Simulation summary

V9Ir in C2/m, #12, (010)-oriented surface, 6.3 Å film | r2SCAN | density of states within about 0.2 eV of the Fermi level: 1.303 states/eV per atom
Ta4WRu3 in I4/mmm, neutral Ta vacancy, 32-atom cell | r2SCAN+D3(BJ)+SOC | density of states within about 0.4 eV of the Fermi level: 0.541 states/eV per atom
CaAu2 in Imma, #74, neutral missing Au atom, 24-atom cell | r2SCAN | density of states within about 0.4 eV of the Fermi level: 0.315 states/eV per atom
TiTa5W6 in C2/m, neutral Ta vacancy (site 2 of 3), 24-atom cell | GAM | density of states within about 0.4 eV of the Fermi level: 1.020 states/eV per atom
Y8GaGe3Te4 in R-3m, #166 | r2SCAN+SOC | density of states within about 0.4 eV of the Fermi level: 0.392 states/eV per atom
FeRh5Ga4 in P4/mmm, (110) surface, 4.2 Å film | HSEsol | calculated band gap: 0.00 eV
Cu2C2N2SeS in Cm, #8 | PET-OMAD-S (machine-learned potential) | shear modulus (Hill average): 15.92 GPa | Young's modulus (Hill average): 43.10 GPa | highest zone-centre vibration of the computed cell: 2177 cm⁻¹ | energy of mixing from CuCNS and CuCNSe in the P63mc structure: 1.230 meV/atom | Poisson's ratio (Hill average): 0.353 | longitudinal speed of sound in a polycrystal: 4.554 km/s
Cd5S3Se2 in Immm, neutral S vacancy (site 2 of 2), 30-atom cell | PBEsol | density of states within about 0.4 eV of the Fermi level: 0.118 states/eV per atom
Y6RhZn5 in C2/m, #12 | HSEsol | density of states within about 0.4 eV of the Fermi level: 0.529 states/eV per atom
PuReB2 in Pnma, neutral Re-on-Pu antisite, 32-atom cell, from the pure elements | PBEsol | defect formation energy: 2.06 eV
Pt10NiPd in Cm, #8 | r2SCAN | density of states within about 0.4 eV of the Fermi level: 1.312 states/eV per atom | spin polarisation near the Fermi level: -10.73 % | largest spin moment on one atom: 1.271 μB
MgHfPtZn in F-43m, #216, neutral Hf on the Pt site, 32-atom cell, from the pure elements | r2SCAN | defect formation energy: 4.62 eV
Ba2Zn2Al in C2/m, #12, Ag-on-Zn substitution (9-fold site), 1 in 12 | HSE06 (remark: doubtful: it relaxed to a cell whose proportions differ from the given one's by over 8%) | substitution energy: -0.14 eV
α-diplatinum silicide | PBEsol | density of states within about 0.4 eV of the Fermi level: 0.278 states/eV per atom
GaAl5P3As3 in Pm, #6, neutral interstitial P, 24-atom cell, from the pure elements | r2SCAN+rVV10 (remark: doubtful: it includes the strain energy of another functional's geometry) | defect formation energy: 3.59 eV
La2CoRhO6 in R-3, #148 | r2SCAN+rVV10 (remark: doubtful: the run may have ended in a false, metastable or unconverged electronic or spin state) | density of states within about 0.2 eV of the Fermi level: 0.519 states/eV per atom | spin polarisation near the Fermi level: -96.27 %
In4Ga4Se7Te in P1, #1, Tl-on-In substitution (site 1 of 4), 1 in 8 | HSE06+D3(BJ) | calculated widest gap near the Fermi level: 0.572 eV | calculated gap between filled and empty levels: 0.572 eV
Zr2Ta2Rh in I4/mmm, #139, (101)-oriented surface, 13.0 Å film | r2SCAN | surface energy: 2.32 J/m²
YZnSn in P6_3/mmc, #194, Lu-on-Y substitution (next to 6 Zn), 1 in 12 | r2SCAN+D3(BJ)-ATM+SOC | density of states within about 0.4 eV of the Fermi level: 0.170 states/eV per atom
ordered Sn0.8Ge0.2Se2 in C2/m, #12, sheet, 1 layer | r2SCAN+D3(BJ) | electron affinity: 5.43 eV
Ba5Mg4Ga in P4/mmm, (110) surface, 8.8 Å film | HSE06 | density of states within about 0.2 eV of the Fermi level: 0.885 states/eV per atom
Ti2Pd3 in C2/m, #12 | r2SCAN | density of states within about 0.4 eV of the Fermi level: 0.789 states/eV per atom
CaPtAl in P-62m, #189, (10-10)-oriented surface, 17.8 Å film | PET-OMat-S (machine-learned potential) | surface energy: 0.89 J/m²
Ca2CdBi2 in Cmc2_1, #36, Hg-on-Cd substitution, 1 in 6 | r2SCAN+SOC (remark: doubtful: it includes the strain energy of another functional's geometry) | substitution energy: 0.16 eV
CdPbAsP in Cc, #9, (010)-oriented surface, 8.6 Å film | r2SCAN | mean distance to the nearest neighbour: 2.588 Å | distance between the film's outermost nuclei: 7.149 Å | shortest distance between two atoms: 2.523 Å
Lu2ZrO5 in Cmcm, (110) surface, 7.6 Å film | r2SCAN+D3(BJ)-ATM | ionization potential: 5.79 eV
YIn7 in Fm-3m, #225, neutral In on the Y site, 32-atom cell, Y-rich | r2SCAN+D3(BJ) (remark: doubtful: it includes the strain energy of another functional's geometry) | defect formation energy: 2.56 eV
PoGa2Se4 in I4/m, (100) surface, 11.3 Å film | r2SCAN | electron affinity: 4.63 eV
Nb3WSe8 in Cm, #8, sheet, 1 layer | rVV10 | energy of formation: -0.61 eV per atom
Pd2AuBi in Fm-3m, (110) surface, 7.0 Å film | PET-OMat-S (machine-learned potential) | surface energy: 0.70 J/m²
Ag2ZnCl4 in I-4, #82 | r2SCAN | lattice constant a: 5.713 Å
Sr2PtZn in P2_1/m, #11, (100)-oriented surface, 11.5 Å film | r2SCAN+SOC (remark: doubtful) | density of states within about 0.2 eV of the Fermi level: 0.453 states/eV per atom